First-principles data

Be_Al substitutional defect at the 180° DW on (11-20) in wz-AlN, inversion domain boundary of armchair type, q = -1, areal defect density 1/(107 Å²)
functional: LDA on r2SCAN+rVV10 geometries
remark: not checked against measurements; uncorrected for its images' field, which can attract the wall
binding energy to the wall (positive if they attract): 0.120 eV
size of its energy difference between the two domains: 0.000 eV